| crystal | symmetry | case | theory | remark | E_f [eV] |
|---|---|---|---|---|---|
| ScGaAlN₃ | P6₃mc, no. 186 | neutral Sc-on-Ga antisite (Sc_Ga), 36-atom supercell, referenced to the pure elements | SevenNet-0 (machine-learned potential) | - | -2.38 |
| FeNi7 | P4/mmm | neutral Ni-on-Fe antisite, 32-atom cell, Ni-rich | SevenNet-0 (machine-learned potential) | - | 0.05 |
| SnSi3Ge4 | Pm | neutral Si vacancy (site 1 of 6), 32-atom cell, from the pure elements | r²SCAN | doubtful | 2.27 |
| ScNiNO | Pmmm, no. 47 | neutral missing N atom (v_N), 32-atom supercell, referenced to the pure elements | GGA-PBEsol | - | 1.46 |
| Ag₂SnSbTe₄ | P2/m, no. 10 | neutral missing Ag atom (v_Ag) (site 1 of 2), 32-atom supercell, referenced to the pure elements | GGA-PBEsol | - | 0.15 |
| TaTe₅ | Cmcm, no. 63 | neutral missing Te atom (v_Te) (6-fold site), 36-site supercell, μ_Ta at the Ta-rich limit | r²SCAN+D3(BJ) | doubtful | 0.21 |
| Ta₃W | P4/mmm, no. 123 | neutral missing Ta atom (v_Ta) (next to 8 Ta), 32-site supercell, μ_W at the W-rich limit | HSE | doubtful: it includes the strain energy of another functional's geometry | 2.84 |
| Sr₂FePbO₆ | P2₁/c, no. 14 | neutral H interstitial (Hᵢ), 40-atom supercell, referenced to the pure elements | HSE | not the ground state; doubtful: it includes the strain energy of another functional's geometry | -1.21 |
| Sr₂HgGe | Fm-3m, no. 225 | neutral Ar interstitial (Arᵢ), 32-atom supercell, referenced to the pure elements | vdW-DF3-opt2 | doubtful: it includes the strain energy of another functional's geometry | 3.50 |
| GaAl₃N₃As | P3m1, no. 156 | neutral missing As atom (v_As), 32-atom supercell, referenced to the pure elements | PET-OMAD-S (machine-learned potential) | - | -0.59 |
| CaZn₂Sn₂ | P4/nmm, no. 129 | neutral Sn-on-Ca antisite (Sn_Ca), 30-atom supercell, referenced to the pure elements | vdW-DF2 | doubtful: it includes the strain energy of another functional's geometry | 2.44 |
| Pd₆AuSn₁₂ | R-3, no. 148 | neutral missing Pd atom (v_Pd), 38-atom supercell, referenced to the pure elements | r²SCAN | doubtful | 1.48 |
| Sc₃Pt₂Ag₃ | P31m, no. 157 | neutral N interstitial (Nᵢ), 24-atom supercell, referenced to the pure elements | r²SCAN+SOC | doubtful: it includes the strain energy of another functional's geometry | -0.36 |
| CsCl-type RhGa | - | neutral missing Ga atom (v_Ga), 32-site supercell, μ_Rh at the Rh-rich limit | OFR2 | doubtful: it includes the strain energy of another functional's geometry | -0.52 |
| SrUSe₂O₈ | P-1, no. 2 | neutral missing O atom (v_O) (site 8 of 8), 24-atom supercell, referenced to the pure elements | SevenNet-0 (machine-learned potential) | - | 2.30 |
| InAl₆Sb₇ | R3m, no. 160 | neutral missing Sb atom (v_Sb) (site 6 of 7), 42-atom supercell, referenced to the pure elements | GGA-PBEsol | - | 3.22 |
| CdHgZnSe3 | P1 | neutral Cd-on-Hg antisite (site 1 of 2), 24-atom cell, from the pure elements | BLYP | doubtful: it includes the strain energy of another functional's geometry | -0.90 |
| Ru₂Rh₃CoAl₆ | I4/mmm, no. 139 | neutral Ru-on-Rh antisite (Ru_Rh) (site 2 of 2), 24-atom supercell, referenced to the pure elements | HSE | doubtful: it includes the strain energy of another functional's geometry | 0.90 |
| KAgC₂ | P4/mmm, no. 123 | neutral Ag-on-K antisite (Ag_K), 32-atom supercell, referenced to the pure elements | HSE | doubtful: it includes the strain energy of another functional's geometry | 2.69 |
| AuInSn | Cm, no. 8 | neutral native Sn interstitial (Snᵢ), 36-atom supercell, referenced to the pure elements | r²SCAN+rVV10 | - | 1.89 |
| Ta₁₀Nb₃ | P-1, no. 2 | neutral missing Nb atom (v_Nb) (site 2 of 2), 26-site supercell, μ_Ta at the Ta-rich limit | GGA-PBEsol | - | 3.18 |
| IrCu₇ | Fm-3m, no. 225 | neutral Cu-on-Ir antisite (Cu_Ir), 32-site supercell, μ_Cu at the Cu-rich limit | HSE | doubtful: it includes the strain energy of another functional's geometry | -0.06 |
| HfTeH2 | R3m | neutral H vacancy (site 2 of 2), 64-atom cell, from the pure elements | MACE-MPA-0+D3(BJ) (machine-learned potential) | - | 0.59 |
| Ca₂La₃Sn₃ | P6₃/mcm, no. 193 | neutral missing Sn atom (v_Sn), 32-atom supercell, referenced to the pure elements | r²SCAN+rVV10 | - | 3.14 |